Q: What does DD-RSH-CAM give for an interstitial nickel atom (Ni_i) in B-Nb2O5 [C2/c]?
A: The distance from the Ni atom to its nearest neighbour, O (charge +4) is 1.98 Å, the distance from the Ni atom to its nearest neighbour, O (charge +3) is 1.91 Å, the distance from the Ni atom to its nearest neighbour, O (charge +2) is 1.99 Å, the distance from the Ni atom to its nearest neighbour, O (charge +1) is 1.97 Å and the distance from the Ni atom to its nearest neighbour, O (charge 0) is 1.98 Å.